First-principles data

formula	symmetry	functional	result
Na3VO2S2	#61	DFT (r2SCAN)	electron effective mass 19.00 mₑ
Rh3Ir3Pt	#148	DFT (r2SCAN)	average QTAIM atomic volume of Rh 13.3 Å³; average QTAIM atomic volume of Ir 14.6 Å³; average QTAIM atomic volume of Pt 15.1 Å³